Rb2ZrF4Cl2 in C2/m by DFT (PBEsol) -> static k value 8
Hf4TaW3Si4 in I-42m by HISS -> calculated band-gap energy 0.0 eV
RbPtO<sub>6</sub>I in P312 by evGW@r2SCAN -> calculated smallest valence-to-conduction band gap at the same k-point 5.128 eV
CsAlSe<sub>3</sub> in Cc, +0.8% (001) biaxial strain by PET-OMAD-S (machine-learned potential) (remark: without LO-TO splitting) -> highest-frequency Γ mode without LO–TO splitting 393 1/cm
TiPt<sub>2</sub>Ni in P4/mmm by optPBE-vdW -> average DOS within approximately ±0.2 eV of the Fermi level 0.387 states/eV per atom, mean carrier speed at the Fermi energy 2.421 10⁵ m/s
SrZnSb in C2/m by HSE06 hybrid DFT (remark: without LO-TO splitting) -> highest-frequency Γ mode without LO–TO splitting 180 1/cm
Si<sub>2</sub>GeSn in R-3m by r2SCAN meta-GGA -> average volume per atom 24 Å3/atom
MgCd6Se5Te2 in R3m by MACE-MPA-0 (machine-learned potential) -> G<sub>VRH</sub> 13.01 GPa, E<sub>Hill</sub> 34.99 GPa, elastic constant C<sub>11</sub> 59.52 GPa, elastic constant C<sub>12</sub> 29.32 GPa, elastic constant C<sub>13</sub> 24.37 GPa, elastic constant C<sub>33</sub> 63.87 GPa
Pt<sub>2</sub>Pd<sub>2</sub>In in Immm by PBEsol+DMFT -> calculated band-gap energy 0.0 eV
33R-silicon carbide, -1% (11-20) biaxial strain by r2SCAN meta-GGA -> lowest optical phonon frequency at Γ (imaginary shown as negative) 85.89 1/cm
CoPd<sub>2</sub>Ni<sub>3</sub>As<sub>3</sub> in Amm2 by r2SCAN meta-GGA -> average distance from Pd to its 11 nearest neighbors 2.710 Å
MgCu<sub>2</sub>In<sub>2</sub>S<sub>5</sub> in Cm, +3% (010) biaxial strain by HSE06 hybrid DFT -> calculated band-gap energy 1.1 eV
BaCuZn<sub>3</sub> in I4mm by PET-OMAD-S (machine-learned potential) (remark: doubtful: it relaxed to a cell whose proportions differ from the given one's by over 8%) -> elastic constant C<sub>44</sub> 22.05 GPa, Poisson's ratio (Hill) 0.390, v<sub>L</sub> (polycrystal) 3.216 km/s, transverse acoustic velocity v<sub>T</sub> in polycrystalline form 1.367 km/s, Debye temperature Θ<sub>D</sub> from the average sound velocity 168.4 K
SnMg<sub>3</sub>SeTe<sub>3</sub> in Pmm2 by r2SCAN meta-GGA -> m<sub>e</sub>* 0.49 m_0
PtIn<sub>2</sub> in Fm-3m, -1.2% (111) biaxial strain by BLYP -> average DOS within approximately ±0.2 eV of the Fermi level 0.462 states/eV per atom, mean carrier speed at the Fermi energy 9.319 10⁵ m/s, strain energy 1.931 meV per atom, ⟨σ<sub>∥</sub>⟩ (tension positive) -1.131 GPa
Zn3CdSTe3 in Cm by HSE06 hybrid DFT -> average volume per atom 28 Å3/atom
Zr3TiP2Te4 in Pm by r2SCAN+D3(BJ) -> average DOS within approximately ±0.2 eV of the Fermi level 0.384 states/eV per atom
CaCuRuGe<sub>2</sub> in I-4m2 by DFT (PBEsol) -> elastic constant C<sub>33</sub> 151.3 GPa, elastic constant C<sub>44</sub> 56.70 GPa, ħω_p (directional average) 3.915 eV, in-plane Drude plasma frequency 4.117 eV, intraband plasma energy for polarisation parallel to the c axis 3.475 eV, ρ<sub>0λ</sub> averaged over transport directions 13.87 10⁻¹⁶ Ω m²
Sr<sub>2</sub>AgAuPd<sub>2</sub>Si<sub>4</sub> in C222 by SevenNet-l3i5 (machine-learned potential) -> lowest optical phonon frequency at Γ (imaginary shown as negative) 48.38 1/cm
MgScInAl in Pmmm by HSE06 hybrid DFT -> calculated band-gap energy 0.0 eV
Sn<sub>2</sub>Ge<sub>3</sub>C in Cm by GAM -> average DOS within approximately ±0.2 eV of the Fermi level 0.068 states/eV per atom
platinum ditelluride in P-3m1, uniaxial strain ∥ [11-20]: +1% by HSE12+SOC -> average DOS within approximately ±0.2 eV of the Fermi level 0.294 states/eV per atom, mean carrier speed at the Fermi energy 5.001 10⁵ m/s, strain energy 0.999 meV per atom, applied uniaxial stress (σ > 0 for tension) 1.117 GPa
VPd<sub>3</sub> in Pm-3m by RPA@PBEsol (remark: doubtful: it includes the strain energy of another functional's geometry) -> formation energy from the elements -0.3 eV per atom
Sc2Ga3N5 in Imm2 by HSE06 hybrid DFT -> formation energy from the elements -1.0 eV per atom